r²SCAN gives ordered PbS0.2Se0.6Te0.2 (No. 107) an electron effective mass of 0.44 m_e.
r²SCAN gives CsScTe2 (No. 40) a volume of 50.4 Å³/atom.